Simulation summary

crystal	case	functional	remark	ΔE<sub>f</sub> per adsorbate at 0.8 nm^-2 vs. NH<sub>3</sub>(g) and H<sub>2</sub>(g), mean [eV]
NH<sub>2</sub>-covered Si-terminated tetragonal MoSi<sub>2</sub>(112)	A = 1.24 nm²	RPBE//rev-vdW-DF2	not checked against measurements	-0.70